Simulation summary

PET-OMat-S+D3(BJ) (machine-learned potential) gives Li2HfCl6 (space group R-3) (-2% uniaxial strain along [11-20]) a softest optical mode frequency at q = 0 (negative if unstable) of 87.85 1/cm. r2SCAN+D3(BJ) gives O6S2Sr (space group R3) (remark: doubtful) a hole effective mass (harmonic mean over directions) of 2.083 m₀. DFT-PBEsol predicts that SiCO4 (space group C2221) has a volume per atom of 10 Å³/atom. DFT (r2SCAN) predicts that Ca4IrLa4Ru (space group I4/mmm) (-0.5% equibiaxial strain in (001)) has an average DOS within approximately ±0.2 eV of the Fermi level of 0.823 states/eV per atom, a strain-induced change in total energy of 0.537 meV per atom and an average in-plane stress (tensile positive) of -0.440 GPa. DFT-PBEsol gives WTiAl10 (space group P312) an electrical resistivity at 300 K of 53 uOhm cm. vdW-DF3-opt1 gives Si2Y2Zn (space group Immm) a theoretical energy band gap of 0.0 eV. DFT (r2SCAN) gives CuHfIr2 (space group I4/mmm) an electrical resistivity at 300 K of 26 uOhm cm. r2SCAN50+SOC gives SrCa2PbTe4 (space group P2/m) a theoretical energy band gap of 4.1 eV.